Calculated properties

Q: What does r²SCAN+rVV10 give for the reaction O-H* + MoCl5 → O-MoCl4* + HCl at a full inhibitor layer of benzoic acid (bound by PhCOOH + OH* → C7H5O2* + H2O; 3.4 per nm²) on a-SiO2 slab with 4.1 surface OH per nm² (1.45 nm² supercell) (remark: one patch of a glass that a learned potential made; the slab has a lower form)?
A: The Bader partial charge on the reacting O atom in the transition-state structure is -1.43 e, the Bader partial charge on the reacting H atom in the transition-state structure is 0.57 e, the Bader partial charge on the reacting Mo atom in the transition-state structure is 2.08 e and the Bader partial charge on the reacting Cl atom in the transition-state structure is -0.59 e.

Task: estimate the r²SCAN+rVV10 result for the reaction O-[C2H6ClSi]* + Hf(NMe2)4 → O-Hf(NMe2)3* + [C2H6ClSi]NMe2 (Hf(NMe2)4 = tetrakis(dimethylamido)hafnium) at a full inhibitor layer of dichlorodimethylsilane (bound by SiMe2Cl2 + H* → SiC2H6Cl* + HCl; 3.3 per nm²) on a-HfO2 slab with 6.7 surface OH per nm² (1.19 nm² supercell) (remark: an unconfirmed saddle; one patch of a glass that a learned potential made).
Answer: Bader partial charge on the reacting O atom in the transition-state structure -1.50 e, Bader partial charge on the reacting Si atom in the transition-state structure 3.00 e, Bader partial charge on the reacting Hf atom in the transition-state structure 2.42 e and Bader partial charge on the reacting N atom in the transition-state structure -1.24 e